Within ωB97M-V//ωB97X-D3(BJ), the gas-phase dissociative electron attachment e⁻ + Al(NEt2)3 → Al(NEt2)2⁻ + NEt2 (remark: not checked against measurements) is found to have a thermodynamic threshold energy at 0 K of 2.78 eV.

the gas-phase dissociative ionization e⁻ + NiCl2(SMe2) → NiCl2⁺ + Me2S + 2 e⁻ was studied in B2GP-PLYP-D3(BJ)//ωB97X-D3(BJ) (remark: not checked against measurements; a ground state's spin is unsure), where its thermodynamic threshold energy at 0 K equals 12.60 eV.

the gas-phase dissociative electron attachment e⁻ + Si(CH2tBu)Cl3 → SiCl3 + CH2tBu⁻ was studied in PBE0-D3(BJ)//ωB97X-D3(BJ) (remark: not checked against measurements), where its thermodynamic threshold energy at 0 K equals 3.73 eV.

the gas-phase dissociative electron attachment e⁻ + Ta(iPr)F4 → TaF4 + iPr⁻ was studied in B2GP-PLYP-D3(BJ)//ωB97X-D3(BJ) (remark: not checked against measurements), where its thermodynamic threshold energy at 0 K equals 3.13 eV.

Within ωB97M-V//ωB97X-D3(BJ), the gas-phase dissociative ionization e⁻ + Mg(OMe)2 → Mg(OMe) + OCH3⁺ (rearranged) + 2 e⁻ (remark: not checked against measurements) is found to have a thermodynamic threshold energy at 0 K of 11.23 eV.

the gas-phase dissociative electron attachment e⁻ + Ti(MeCp)F3 → Ti(MeCp)F2⁻ + F was studied in ωB97M-V//ωB97X-D3(BJ) (remark: not checked against measurements; a ground state's spin is unsure), where its thermodynamic threshold energy at 0 K equals 4.63 eV.

the gas-phase DEA channel Mo(CO)3(PF3) + e⁻ → Mo(CO)3 + PF3⁻ was studied in ωB97M-V//ωB97X-D3(BJ) (remark: not checked against measurements), where its thermodynamic threshold energy at 0 K equals 1.77 eV.

the gas-phase ion-pair formation e⁻ + RuCpCl(CO)2 → RuCpCl(CO)⁻ + CO⁺ + e⁻ was studied in ωB97M-V//ωB97X-D3(BJ) (remark: not checked against measurements), where its thermodynamic threshold energy at 0 K equals 13.91 eV.

the gas-phase ion-pair formation e⁻ + Fe(CO)3(N2) → Fe(CO)2(N2)⁻ + CO⁺ + e⁻ was studied in B2GP-PLYP-D3(BJ)//ωB97X-D3(BJ) (remark: not checked against measurements; the double hybrid and the other functionals disagree; spin-contaminated; an electronic state is unsure), where its thermodynamic threshold energy at 0 K equals 15.20 eV.

the gas-phase dissociative ionization e⁻ + Ge(OH)(Me-amd) → Ge(Me-amd) + OH⁺ + 2 e⁻ (Me-amd: N,N'-dimethylacetamidinato) was studied in r2SCAN-D4//ωB97X-D3(BJ) (remark: not checked against measurements), where its thermodynamic threshold energy at 0 K equals 16.99 eV.

Within r2SCAN-D4//ωB97X-D3(BJ), the gas-phase dissociative ionization e⁻ + MnCl(CO)3 → MnCl(CO)2⁺ + CO + 2 e⁻ (remark: not checked against measurements) is found to have a thermodynamic threshold energy at 0 K of 9.17 eV.

Within PBE0-D3(BJ)//ωB97X-D3(BJ), the gas-phase dissociative electron attachment e⁻ + SiCl2(NMe3) → SiCl(NMe3)⁻ (as loosely held pieces) + Cl (remark: not checked against measurements) is found to have a thermodynamic threshold energy at 0 K of 4.10 eV.

Within r2SCAN-D4//ωB97X-D3(BJ), the gas-phase dissociative ionization e⁻ + Pd(allyl)(NH2) → Pd(NH2) + allyl⁺ + 2 e⁻ (remark: not checked against measurements) is found to have a thermodynamic threshold energy at 0 K of 11.16 eV.

Within B2GP-PLYP-D3(BJ)//ωB97X-D3(BJ), the gas-phase dissociative electron attachment e⁻ + TeH(vinyl) → Te(vinyl)⁻ + H (remark: not checked against measurements) is found to have a thermodynamic threshold energy at 0 K of 0.68 eV.

Within ωB97M-V//ωB97X-D3(BJ), the gas-phase dissociative electron attachment e⁻ + Si(nBu)Cl2 → SiCl2⁻ + nBu (remark: not checked against measurements) is found to have a thermodynamic threshold energy at 0 K of 0.72 eV.

Within CCSD(T)//ωB97X-D3(BJ), the gas-phase electron-impact dissociative ionization CrF + e⁻ → Cr⁺ + F + 2e⁻ (remark: not checked against measurements) is found to have a thermodynamic threshold energy at 0 K of 11.82 eV.